First-principles data

bare (111)-oriented iridium surface, surface Ir atom (bonded to 9 Ir, and to O of the adsorbate; level with the adsorbate-free surface's top heavy atom) beside intact adsorbed SO2, θ = 0.98 nm⁻² by r²SCAN on r²SCAN+rVV10 geometries → Bader charge of Ir (ground state) 0.18 e, Bader charge of Ir (with the core hole, counting its charge) 0.01 e
polar orthorhombic (Pca21) ZrO$_2$ with Sr on 9.38% of the cation sites and compensating vacancies on 4.69% of the O sites, relaxed lattice parameters and positions (zero stress), one Zr$_{29}$Sr$_3$O$_{61}$ SQS, no configurational averaging by r²SCAN (remark: not checked against measurements) → lattice constant a 5.302 Å, lattice constant b 5.123 Å, lattice constant c 5.181 Å
the gas-phase reaction Ir(hfac)3 + H2O → Ir(OH)(hfac)2 + Hhfac, hfac: hexafluoroacetylacetonato by r²SCAN-D4//PBE0-D3(BJ) (remark: not checked against measurements) → reaction enthalpy at 298 K 183.9 kJ/mol
monoclinic HfO2 (P21/c), F on O's site next to interstitial N, in its lowest form at each charge by r²SCAN (remark: the pair may not be bound; not checked against measurements) → lowest principal value of the elastic dipole (positive if it expands the crystal) (charge +2, Fermi level at the valence band top) -2.6 eV, middle principal value of the elastic dipole (positive if it expands the crystal) (charge +2, Fermi level at the valence band top) 8.4 eV, highest principal value of the elastic dipole (positive if it expands the crystal) (charge +2, Fermi level at the valence band top) 13.2 eV
substitutional N at the O site in amorphous In$_2$O$_3$, charge +1, as N bonded to an O, with O bonded to In at 2.09 Å, In at 2.29 Å, and N bonded to In at 2.17 Å, In at 2.18 Å, In at 2.34 Å by r²SCAN (remark: a learned potential made the glass) → O-N bond length 1.538 Å, highest harmonic wavenumber of the defect's atoms, with the host held 722 cm-1, Bader charge of that O -0.90 e, Bader charge of that N -0.86 e
an O vacancy with added H near the interface of amorphous SiO2 on amorphous InGaZnO4 (model 2), 0.5 Å into the amorphous InGaZnO4 from interface 1 by HSE (remark: one site in one model; the passivant doesn't stay bonded at the defect; includes a wider rearrangement of the stack; this method missed its lab check) → transition level above valence band of amorphous InGaZnO4 (+3/+1) 2.45 eV
LuZn3 (Pnma), r2SCAN structure, axes b < a < c by HSE06 + Boltzmann transport with a constant mean free path (remark: not checked against measurements) → transverse orbital magnetoresistance Δρ/ρ (averaged over three axes, with field times mean free path at 100 T nm) 2.7 %, transverse orbital magnetoresistance Δρ/ρ (averaged over three axes, with field times mean free path at 1000 T nm) 53 %, longitudinal orbital magnetoresistance Δρ/ρ (averaged over three axes, with field times mean free path at 100 T nm) 0.82 %, longitudinal orbital magnetoresistance Δρ/ρ (averaged over three axes, with field times mean free path at 1000 T nm) 15 %
polar orthorhombic (Pca21) Hf$_{0.5}$Zr$_{0.5}$O$_2$ with Sr on 3.12% of the cation sites and compensating vacancies on 1.56% of the O sites, (001) film, +3% biaxial strain, Zr$_{16}$Hf$_{15}$SrO$_{63}$ SQS cell, single domain, axis 1 = long axis, axis 3 ∥ P (fluorite reference) by GGA-PBEsol (remark: not checked against measurements) → elastic constant C44 72 GPa, elastic constant C55 38 GPa, elastic constant C66 77 GPa
W (110), bare, reaction MoCp2H2 → MoH(C5H5)2* + H* (MoCp2H2 = bis(cyclopentadienyl)dihydridomolybdenum) at a full inhibitor layer of bis(dimethylamino)dimethylsilane (bound by SiMe2(NMe2)2 → SiC4H12N* + C2H6N*; 1.3 per nm²), supercell area of 1.48 nm² by r²SCAN+rVV10 (remark: not checked against measurements; the inhibitors move aside, over an unknown barrier; the top may be a constrained point on the way into the layer) → transition-state energy (relative to the separated reactants) 1.37 eV, shift of the transition-state energy by the inhibitor (inhibited less uninhibited surface, each at its best site) 6.43 eV
AlN (wurtzite), fully relaxed cell by HSE (remark: the same calculation in r2SCAN+rVV10 missed its lab check) → electromechanical coupling kt² 7.1 %
O vacancy with added H near the interface of SiO2 on the polar faces of 4H-SiC, a-SiO$_2$, 0.9 Å from interface 1 with the Si-terminated (0001) face of 4H-SiC by TASK (remark: one site in one model; shallow levels aren't counted; the passivant doesn't stay bonded at the defect) → stable charge with the Fermi level at the VBM of 4H-SiC 1 e, stable charge with the Fermi level at the CBM of 4H-SiC -1 e
reaction Ti(Cp)* → Ti(cyclo[CCHCHCHCH])* + H* on Si-terminated C49-TiSi2(021) (axes a < c < b) by harmonic transition-state theory on optB88-vdW//rev-vdW-DF2 (remark: the same calculation in rev-vdW-DF2 missed its lab check on barriers) → log10 of the forward rate constant in s⁻¹ (200 °C) -8.5, log10 of the forward rate constant in s⁻¹ (300 °C) -4.8, log10 of the forward rate constant in s⁻¹ (400 °C) -2.2, log10 of the backward rate constant in s⁻¹ (300 °C, per site at unit coverages) -1.7
initially bare bixbyite Y2O3(111), after adsorbing 0.5 HCl per nm², 1.94 nm² cell by r²SCAN+rVV10 → mean Bader charge (added H bonded to 1 O) 0.57 e, mean H-O bond length (added H bonded to 1 O) 0.962 Å
amorphous Al2O3 with 7.2 OH per nm², reaction O-H* + acetone → O-(acetone·H)*, 1.11 nm² cell by r²SCAN+rVV10 (remark: this method missed its lab check on barriers; includes a surface proton's move; one patch of a glass that a learned potential made; the slab has a lower form) → activation barrier (from the adsorbed state) 1.18 eV
elementary step *RuO → *Ru + *O on Ru(0001) by harmonic transition-state theory on optB88-vdW//rev-vdW-DF2 (remark: the same calculation in rev-vdW-DF2 missed its lab check on barriers) → log10 of the forward rate constant in s⁻¹ (200 °C) 8.8, log10 of the forward rate constant in s⁻¹ (300 °C) 9.4, log10 of the forward rate constant in s⁻¹ (400 °C) 9.8, log10 of the backward rate constant in s⁻¹ (300 °C, per site at unit coverages) 5.7
clean Si0.75Ge0.25(001)-2×1, band of the bend of SiH bonded to Ge and two Si (2 modes per cell) at the reacting site after the step GeH4(g) → GeH3* + H* (at the two atoms of one dimer (bare Si and bare Si)), simulation cell of 2.4 nm² by r²SCAN+rVV10 (remark: the product may have lower forms) → harmonic wavenumber (intensity-weighted mean) 615 cm-1, harmonic wavenumber with D in place of H 465 cm-1
gaseous AuMe2(PMe3)⁺, singlet, cation of: dimethyl(trimethylphosphine)gold by ωB97X-D3(BJ) → Hirshfeld charge on the Au atom 0.47 e, least positive Hirshfeld charge on one methyl ligand -0.03 e, most positive Hirshfeld charge on one methyl ligand 0.11 e, Hirshfeld charge on the trimethylphosphine ligand 0.46 e
low-density a-InGaZnO$_4$ model with ρ = 5.24 g·cm⁻³, Ga atom (neighbours O at 1.87, 1.90, 1.92, 1.93 and 1.98 Å; nearest metal Ga at 2.70 Å; 4.94 Å from the defect) at an O vacancy (charge +1; the missing O was bonded to 1 In, 1 Ga and 1 Zn; nearest metals In at 2.3 Å, Zn at 2.6 Å, Zn at 2.8 Å, Ga at 2.9 Å and In at 3.1 Å) by HSE06 on r²SCAN geometries (remark: not checked against measurements; a learned potential made the glass; it may ionize in a larger cell; this method's Ga and In couplings were 30 to 70% too small in two measured radicals; the isotropic part lacks core polarization; this form is never the stable one in HSE06) → isotropic ⁶⁹Ga hyperfine coupling 88.5 MHz, principal ⁶⁹Ga hyperfine value (smallest in size) 85.5 MHz, principal ⁶⁹Ga hyperfine value (middle in size) 85.8 MHz, principal ⁶⁹Ga hyperfine value (largest in size) 94.2 MHz
the reaction MoCp(CO)(NO)* → Mo(CO)(NO)* + (Cp)* on Mo(321) by harmonic transition-state theory on rev-vdW-DF2 (remark: this method missed its lab check on barriers; the barrier may be too low, as DFT didn't follow the whole path; the saddle is mainly another motion than the bond's breaking) → log10 of the forward rate constant in s⁻¹ (200 °C) 11.9, log10 of the forward rate constant in s⁻¹ (300 °C) 12.1, log10 of the forward rate constant in s⁻¹ (400 °C) 12.2, log10 of the backward rate constant in s⁻¹ (300 °C, per site at unit coverages) 6.4
fluorine interstitial defect in amorphous In-Ga-Zn oxide of metal composition In:Ga:Zn = 2:1:3, fluoride site at q = -1, F–Zn bond lengths 1.97, 2.05 and 2.45 Å, E$_F$ at the CBM, referenced to ½F$_2$ by r²SCAN (remark: a learned potential made the glass; not checked against measurements; one site in one model) → formation energy (charge -1) -2.96 eV
OH-terminated amorphous SiO$_2$ (4.1 OH nm⁻²), full inhibitor layer of pinacolborane (bound by HBpin + H* → BC6H12O2* + H2), 1.45 nm² periodic slab, molecular surface concentration 2.8 nm⁻² by ωB97M-V//r²SCAN+rVV10 (remark: r2SCAN+rVV10 missed its lab check on layers' densities and losses; one patch of a glass that a learned potential made; sensitive to the site; the slab has a lower form; this layer may not form) → mean reaction energy per molecule -1.38 eV, reaction energy of putting back the most weakly held molecule -1.02 eV
SiH$_2$OC(CH$_3$)(CHC(CH$_3$)(O))* → acac* + SiH$_2$* on the Si-terminated PtSi(011) surface (b < a < c), acac: acetylacetonate by harmonic transition-state theory on rev-vdW-DF2 (remark: this method missed its lab check on barriers; a much lower path may exist) → log10 of the forward rate constant in s⁻¹ (200 °C) 1.7, log10 of the forward rate constant in s⁻¹ (300 °C) 4.0, log10 of the forward rate constant in s⁻¹ (400 °C) 5.6, log10 of the backward rate constant in s⁻¹ (300 °C, per site at unit coverages) 6.1
PtAl (P213), interstitial C by r²SCAN → relaxation volume (216-site supercell) 9.5 Å³, distance from the defect atom to the nearest Al atom 2.07 Å, Bader charge of the C defect atom -1.62 e
Si (Fd$\bar{3}$m), ordered substitutional alloy with Sn occupying 1/8 of the Si sites, charge-neutral Si$_7$Sn cell with P$\bar{4}$3m symmetry, sheared on the (111) plane in the [11$\bar{2}$] direction, remaining stresses relaxed to zero by RPBE (remark: not checked against measurements; earlier instabilities weren't tested) → ideal shear strength (first peak of the true stress) 6.18 GPa, engineering shear strain at the peak stress 28 %, change in the ideal shear strength from the pure host's -20.8 %
isolated neutral Be–V diatomic system, lowest electronic state found, unrestricted calculation by scalar-relativistic Hartree-Fock (remark: unlike r2SCAN's) → net number of unpaired spins (0.15 Å apart) 1, net number of unpaired spins (0.2 Å apart) 3, net number of unpaired spins (1.3 Å apart) 5, net number of unpaired spins (1.4 Å apart) 5
Ca-doped rocksalt Al$_{0.67}$Sc$_{0.33}$N with 18.8% cation substitution and charge-compensating vacancies on 6.25% of the nitrogen sites, relaxed lattice parameters and positions (zero stress), one Al$_{23}$Sc$_{16}$Ca$_9$N$_{45}$ SQS, no configurational averaging by r²SCAN+rVV10 → effective coordination number of Al 4.4, mean bond length of Al 1.973 Å, effective coordination number of Sc 5.1, mean bond length of Sc 2.195 Å, effective coordination number of Ca 5.1, mean bond length of Ca 2.387 Å
reaction CCl$_2$BrI(g) + e⁻ → CCl$_2$Br⁻(g) + I(g) by ωB97M-V//ωB97X-D3(BJ) (remark: not checked against measurements) → thermochemical threshold energy at 0 K -0.53 eV
the gas-phase dissociative ionization e⁻ + IrCl(PF3) → Ir(PF3) + Cl⁺ + 2 e⁻ by CCSD(T)//ωB97X-D3(BJ) (remark: not checked against measurements) → thermochemical threshold energy at 0 K 16.12 eV
unsupported ultrathin film of rutile-phase GeO$_2$ (P42/mnm) consisting of 6 cation planes parallel to (101), 2×1 supercell, 5 H$_2$O adsorbed on each surface per 46 Å² cell by r²SCAN+rVV10 (remark: not checked against measurements) → mean cation Bader charge in cation layer 1 (counted from the surface, mean of both faces) 2.59 e, mean cation Bader charge in cation layer 2 (counted from the surface, mean of both faces) 2.59 e, mean cation Bader charge in cation layer 3 (counted from the surface, mean of both faces) 2.59 e
clean (2×2)-reconstructed GaN(0001) with gallium adatoms, reaction C3H8(g) → CH(CH3)2* + H* (dissociative adsorption; CH(CH3)2 goes to the Ga rest atom and H to the Ga adatom) at an adatom and the nearest rest atom (bare Ga and bare Ga), surface supercell of 1.05 nm² by r²SCAN+rVV10 (remark: not checked against measurements) → adsorption energy before reaction (negative if bound) -0.36 eV, reaction energy (from the separated reactants to the product) -0.40 eV
O vacancy with added S near the amorphous Al$_2$O$_3$/amorphous InGaZnO$_4$ interface, 0.7 Å from interface 2 on the amorphous InGaZnO$_4$ side by HSE (remark: one site in one model; a lower structure may be missing; not checked against measurements) → binding energy (positive if bound) relative to a free S atom (Fermi level at the CBM of amorphous InGaZnO4) 3.92 eV
NbSi$_2$(10$\bar{1}$2)-Si surface carrying an atomic Cl adlayer, A = 1.53 nm² by r²SCAN+rVV10//rev-vdW-DF2 (remark: not checked against measurements; the surface itself rearranges) → mean formation energy per adsorbate (6.5 per nm², against Cl2(g)) -2.36 eV, mean formation energy per adsorbate (7.8 per nm², against Cl2(g)) -2.20 eV, mean formation energy per adsorbate (9.1 per nm², against Cl2(g)) -2.10 eV, mean formation energy per adsorbate (11.1 per nm², against Cl2(g)) -1.92 eV